Computed values

Calculations on ScIn₃GaN₅ in No. 160 with HSE06 yield a ΔE_f of -0.36 eV per atom. With HSE06, we obtain for Ca₈SnGeP₂ in No. 139 a lowest q = 0 optical phonon frequency ν_opt (minus sign if imaginary) of 75.04 cm⁻¹.